Simulation summary

When a peroxide defect (q = +2) formed by hole self-trapping in amorphous In-Zn oxide with In:Zn = 1:3 (on atoms within a few Å of an O site at the top of the valence band, originally bonded to Zn at 1.98 Å, Zn at 1.98 Å, In at 2.07 Å, Zn at 2.14 Å) is calculated with DFT (r2SCAN) (remark: a learned potential made the glass; not checked against measurements, and a related check on crystals missed; a single hole may be bound too weakly; one site in one model; the holes would rather be in the valence band), the effective electron–electron correlation energy U is -0.01 eV.
We ran r²SCAN+rVV10//rev-vdW-DF2 on CrB-type TaB (remark: not checked against measurements) and found that its ΔfG at T = 200 °C within the harmonic approximation is -0.886 eV/atom, its ΔfG at T = 300 °C within the harmonic approximation is -0.882 eV/atom and its ΔfG at T = 400 °C within the harmonic approximation is -0.878 eV/atom.
When a single Ru adatom on a pseudomorphic Ru monolayer on Ta(110) is calculated with DFT-PBEsol (remark: the same calculation in r2SCAN+rVV10 missed its lab check on metal adatoms; the adatom is partly embedded, or the surface buckles under it; the clean slab's structure differs between functionals; the added element's arrangement is assumed), the adatom adsorption energy, E_ads = E(slab+atom) − E(slab) − E(atom) is -7.194 eV.
We ran r²SCAN+rVV10//rev-vdW-DF2 on gaseous Ga2(C2H7N2)2H4 in the saturated vapor over solid Ga2(C2H7N2)2H4 (C2H7N2 has SMILES CN(C)[NH-]) (molecular crystal, space group Cc, 2 formula units per primitive cell) (remark: the same calculation in rev-vdW-DF2 missed its lab check on differences between like compounds; melting and decomposition are ignored) and found that its mol. frac. at temp. where VP is 1 Torr is 1.
We ran DFT-PBEsol on the band of the antisymmetric Si-C stretch of CH3 bonded to Si (mixed with the rock of CH3 bonded to Si; 2 modes per cell) at the reacting site after the step Si-H* + SiMe3(NMe2) → Si-SiMe3* + HNMe2 on (0001)-oriented SiC (4H polytype) with one hydrogen atom bonded to each uppermost silicon atom (1.0 nm² supercell) (remark: not checked against measurements; the product may have lower forms) and found that its IIR per cell (E ⊥ surface) is 0.0 km/mol.
We ran r²SCAN+rVV10 on tetrakis(dimethylamido)hafnium adsorbed on a full inhibitor layer of pivalic acid (bound by tBuCOOH → C5H9O2* + ½ H2; 3.8 per nm²), less one molecule per cell, on clean (0001) surface of ruthenium (1.57 nm² surface unit cell) and found that its d(Hf_mol···H_inh), shortest is 2.85 Å, its height of the precursor's Hf relative to the undisturbed layer's topmost non-H atom is 1.2 Å and its Bader net charge of the adsorbate is 0.01 e.
We ran ωB97M-V//ωB97X-D3(BJ) on gaseous BH(vinyl) (name: hydrido(vinyl)boron) (remark: not checked against measurements) and found that its adiabatic ionisation potential (AIP) is 6.90 eV.
When the reaction Zr-O + HF → Zr-F + H-O of one molecule with one Zr-O bond in vitreous Zr2Al2O7 (attack at Zr in 8-fold O coordination, breaking a typical 2.28 Å bond to O, which has 2 Al and 2 Zr nearest neighbors and bond angles of 99°, 102° and 135° with that bond) is calculated with PBE0-D3(BJ) on r²SCAN+rVV10 geometries (remark: a learned potential made the glass; the molecule falls apart with no barrier; the attacked bond doesn't fully break), the theoretical HOMO–LUMO gap of the product cell at Γ is 5.80 eV.
When the reaction CH3CCHC* → CH2CCHC* + H* on Al-terminated θ-CuAl2(001) is calculated with harmonic transition-state theory on rev-vdW-DF2 (remark: this method missed its lab check on barriers; the surface itself rearranges), the log10 of the forward rate constant in s⁻¹ at 200 °C is 3.1, the log10 of the forward rate constant in s⁻¹ at 300 °C is 4.7, the log10 of the forward rate constant in s⁻¹ at 400 °C is 5.8 and the log10(k_rev/s⁻¹) at 300 °C, per site at unit coverages is 8.8.
When bond scission in a free FeF2(CO)2 molecule to form FeF2(CO) and CO is calculated with PBE0-D3(BJ)//ωB97X-D3(BJ) (remark: not checked against measurements), the BDE(0 K) is 0.54 eV.
When the dissociation of CH2FCHF⁺ into CH2F⁺ and CHF in the gas phase (parent molecule: 1,2-difluoroethyl radical) is calculated with ωB97M-V//ωB97X-D3(BJ) (remark: not checked against measurements), the energy change on dissociation at 0 K is 4.28 eV.
When the reaction CH3O3S* + H2 → MeSO3H + H* at a full inhibitor layer of methanesulfonic acid (bound by MeSO3H + OH* → CH3SO3* + H2O; 0.7 per nm²) on methylated amorphous SiO2 with 2.8 Si-CH3/nm² and 1.4 OH/nm² (model of SiOCH) (cell footprint 1.45 nm², gas pressure set to 10 Pa) is calculated with transition-state theory on rev-vdW-DF2//r²SCAN+rVV10 (remark: r2SCAN+rVV10 missed its lab check on layers' densities and losses; one patch of a glass that a learned potential made; the slab may have a lower form), the log10 of the net turnover frequency in s⁻¹ at 150 °C, neglecting competing reactions is -18.6, the log10 of the net turnover frequency in s⁻¹ at 250 °C, neglecting competing reactions is -14.7, the log10 of the net turnover frequency in s⁻¹ at 350 °C, neglecting competing reactions is -12.0 and the log10 of the net turnover frequency in s⁻¹ at 450 °C, neglecting competing reactions is -10.1.
We ran rev-vdW-DF2 on adsorbed HCOO on Rh(111) with preadsorbed CO at 9.9 per nm² (1.01 nm² surface supercell) (remark: this method missed its lab check on clean surfaces) and found that its formation energy referenced to gas-phase H2O, CH4 and H2 is 1.71 eV and its adsorption energy relative to that on the clean surface (positive = destabilized) is 0.58 eV.
We ran r²SCAN+rVV10 on the etch step (*N)3Si(NH2) + HF(g) + HF(g) → (*N)2SiF(NH2) + *NH + HF(g) (HF breaking the Si-N back bond, with a second HF as the proton's relay) on β-Si3N4(10-10) slab capped with 4.5 NH2/nm² and 4.5 NH/nm² (1.32 nm² supercell) (remark: not checked against measurements; a better way to the gas may need less) and found that its desorption energy of the gas-phase product is 0.96 eV.
When the Ta_Cu-B_i pair in Cu (Fm-3m, No. 225) (supercell size: 108 sites) is calculated with RPBE on rescaled r²SCAN geometries (remark: not checked against measurements; the lone B has another site of nearly the same energy; only an order of magnitude, with no vibrational entropy), the log10 of the equilibrium association constant K = [XY]/([X][Y]) in dilute solution at 100 °C (pair and free-solute concentrations per host atom) is 6.3 and the log10 of the equilibrium association constant K = [XY]/([X][Y]) in dilute solution at 400 °C (pair and free-solute concentrations per host atom) is 4.0.
We ran PBEsol + defect scattering theory on Pt vacancy in PtAl2 (Fm-3m) (remark: not checked against measurements; spin-orbit coupling would change it) and found that its residual resistivity per atomic percent in the dilute limit is 6.94 μΩ cm per at.%.
We ran B3LYP-D4/C-PCM on the second activated complex formed as HF acts with H3O⁺ to break the Sc–O bond of Sc(OH)2(H2O)-OSc(OH)2(H2O) (a cluster mimicking Sc2O3) in aqueous solution (3 further explicit waters, etchant at 1 mol/L, its parts already together, a path on which the metal first binds the new group; at this point: Sc-O breaks) and found that its distance between the central Sc and the leaving O is 3.339 Å and its imaginary-mode frequency νi (magnitude) is 72 cm-1.
When the reaction Ir(MeCp)* → Ir(cyclo[C(CH2)CHCHCHCH])* + H* on Ir(211) is calculated with r²SCAN+rVV10//rev-vdW-DF2 (remark: this method puts whole depositions too far uphill), the reaction energy at infinite separation of the adsorbed species is -1.11 eV.
When an O atom (bonded to 3 Ga; 2.93 Å from the defect) at an O vacancy (charge 0; the missing O was bonded to 1 In and 2 Ga; nearest metals Ga at 1.4 Å, In at 1.7 Å, Ga at 2.9 Å, Zn at 3.3 Å and Ga at 3.4 Å) in amorphous phase of In-Ga-Zn-O with 1:2:1 cation stoichiometry is calculated with DFT (r2SCAN) (remark: not checked against measurements; a learned potential made the glass; with the core hole its sign may differ), the O 1s binding energy shift in the initial-state approximation, relative to the O mean in the pristine film is -0.22 eV and the ΔEB(O 1s, initial state) with respect to the same site in the defect-free cell is -0.06 eV.
We ran DFT (LDA) on w-AlN:Sc with Sc at 41.7% of cation sites ((0001) growth plane, -1% biaxial strain, disorder represented by a single quasi-random Al28Sc20N48 supercell) (remark: the same calculation in r2SCAN+rVV10 missed its lab check) and found that its high-frequency dielectric constant perpendicular to the c axis is 5.55 and its εzz^∞ (z ∥ c) is 5.87.
When the gas-phase dissociation CF3CH=CF2⁺ → CF2CHCF2 + F⁺ (parent molecule: 1,1,3,3,3-pentafluoropropene) is calculated with ωB97M-V//ωB97X-D3(BJ) (remark: not checked against measurements), the energy change on dissociation at 0 K is 11.88 eV.
When nitrogen on the oxygen site (NO) in β-Ga2O3 (C2/m, No. 12) (1×10²⁰ cm⁻³ defects of charge -1 on threefold O sites shared by two Ga-centered tetrahedra, ignoring phonon scattering by free carriers, a axis longest and b shortest) is calculated with HSE06 (partly with r²SCAN force constants) + T-matrix and Boltzmann transport (remark: the same calculation in r2SCAN missed its lab check on dopants that give free carriers; the defect's scattering is probably a little low), the κL along a at room temperature is 12.0 W m-1 K-1, the κph (∥ b, T = 300 K) is 19.2 W m-1 K-1 and the κ_lat normal to the ab plane at room temperature is 16.0 W m-1 K-1.
We ran DD-PBE0 on HSE06 geometries on the nitrogen–hydrogen complex (N_O–H_i) in monoclinic HfO2 (P2_1/c, No. 14) (charge +1, spin 1/2, on the O site with 3 Hf at a mean 2.08 Å, about C1 symmetry, nucleus: Hf with 6 O at 2.05 to 2.24 Å and 1 N at 2.17 Å, 2.17 Å from the atom with the most spin) (remark: this charge is never the stable one) and found that its Voronoi spin population of the atom is -0.010 electrons.
When Zr2Si (I4/mcm) (r2SCAN structure) is calculated with DFT (r2SCAN), the ρ₀λ product along a (constant mean free path approximation) is 28.5 ×10⁻¹⁶ Ω m², the resistivity–mean free path product for transport along c, constant-λ approximation is 11.7 ×10⁻¹⁶ Ω m² and the ρλ product (constant mean free path, from the direction-averaged conductivity) is 19.3 ×10⁻¹⁶ Ω m².